Calculated properties

Within HSE06-D3(BJ)//r2SCAN+rVV10 with a ωB97M-V cluster correction, the etch step (*O)3SiF + HF(g) + H2O(g) → (*O)2SiF2 + *OH + H2O(g) (HF breaking the Si-O back bond, with H2O as the proton's relay; biaxially strained by -4%) on α-cristobalite SiO2(101) with 4.9 single silanols per nm² (1.50 nm² cell) (remark: r2SCAN+rVV10 missed its lab check on barriers) is found to have a forward barrier from the adsorbed state of 1.47 eV, a transition-state energy relative to the separated reactants of 0.32 eV and a reverse activation barrier with respect to the adsorbed final state of 0.42 eV.
Within RPBE//r2SCAN+rVV10, the reaction GeH4(g) + H* → GeH3* + H2(g) (exchange with a surface group; the molecule's Ge atom gives one of its own H atoms to the leaving group, and takes the surface's) at a surface Ge atom on H-terminated Ge(111) (periodic surface cell, 1.25 nm²) (remark: not checked against measurements) is found to have an Ea (relative to the adsorbed state) of 2.01 eV, a transition-state energy relative to the separated reactants of 2.08 eV, an Eb,rev referenced to the adsorbed products of 2.27 eV and an overall energy barrier including desorption (largest rise from any state to a later one) of 2.08 eV.